DFT results

1. transition state of the gas-phase ligand exchange Ru(Me-amd)2(CO)2 + SiH(CH3)3 → RuH(Me-amd)(CO)2 + Si(CH3)3(N(C(CH3)(NCH3))(CH3)), singlet path; Me-amd: N,N'-dimethylacetamidinate: ωB97X-D3(BJ) Ru-N distance (breaking bond) 2.10 Å, Ru-N Mayer bond order (breaking bond) 0.85, Si-H distance (breaking bond) 1.80 Å, Si-H Mayer bond order (breaking bond) 0.33, Ru-H distance (forming bond) 1.62 Å, Ru-H Mayer bond order (forming bond) 0.56